Simulation summary

| crystal | symmetry | case | theory | remark | result |
|---|---|---|---|---|---|
| CaMgSbI | R-3m | sheet, 2 layers | HSE12+SOC | - | computed direct gap E$_{g}$,dir 2.781 eV; directionally averaged hole effective mass (harmonic mean) 0.260 m_0 |
| TiNiZnIn(110) slab | F$\bar{4}$3m | 6.6 Å thick layer | PBEsol | - | density of electronic states g(E) within roughly 0.2 eV on either side of the Fermi level 0.781 states/eV per atom |
| RhGaSb | F-43m | neutral Rh-on-Sb antisite, 24-atom cell | r2SCAN | - | density of electronic states g(E) within roughly 0.4 eV on either side of the Fermi level 0.445 states/eV per atom |
| BaSi$_{2}$ | - | (010)-cut slab, ca. 8 Å thick, outermost barium exchanged for lanthanum | PBEsol | - | computed E$_{g}$ 0.00 eV |
| Sn$_{2}$ZnO$_{3}$ | Pmn2$_{1}$ | - | r2SCAN | - | V/N 19.0 Å³/atom |
| Mg$_{3}$Zn$_{8}$Ga | Cm | neutral Mg-site vacancy (next to 3 Ga, 1 Mg and 12 Zn), periodic cell with 36 atoms | PBEsol | - | average outward breathing displacement of the defect's nearest neighbours -0.062 angstrom; largest displacement magnitude among host-lattice atoms 0.260 angstrom |
| RbLiZnO$_{2}$(100) slab | I$\bar{4}$m2 | 3.5 Å thick layer | r2SCAN+D3(BJ) | - | surface energy γ 0.73 J m-2 |
| Rh$_{2}$PdSi$_{2}$(101) slab | P4/mbm | 10.3 Å thick layer | HSE06 | doubtful: it includes the strain energy of another functional's geometry | surface energy γ 1.94 J m-2 |
| Hf$_{7}$TiRu$_{2}$ | P1 | - | PET-MAD-S 1.6 (machine-learned potential) | - | K$_{0}$ 113 GPa |
| tetragonal PbTiO3 | P4mm | Au substituting for Ti, 1 in 8 | r2SCAN | - | computed electronic gap between occupied and empty levels 0.399 eV |
| Hf$_{2}$CoAl$_{8}$ | P4/mmm | neutral Al-site vacancy (site 2 of 3), periodic cell with 33 atoms | r2SCAN+SOC | - | density of electronic states g(E) within roughly 0.4 eV on either side of the Fermi level 0.341 states/eV per atom |
| CsRbBr$_{2}$F$_{2}$ | I4mm | Ba dopant on a Rb site, 1 of 5 replaced | DD-r2SCANH | - | computed width of the largest electronic gap close to E$_{F}$ 4.109 eV; computed electronic gap between occupied and empty levels 4.109 eV; M$_{tot}$ per cell 1 μ_B; highest spin magnetic moment among all atomic sites 0.465 μ_B |